First-principles data

| crystal | space group | functional | electron effective mass [m_e] |
|---|---|---|---|
| Ge2LuO7Sc | No. 5 | DFT (PBEsol) | 0.45 |
| BrCl2Rb | No. 166 | DFT (PBEsol) | 0.96 |
| C3HfSi2 | No. 25 | r2SCAN meta-GGA | 0.37 |
| AsAuCs2 | No. 63 | TASK | 0.43 |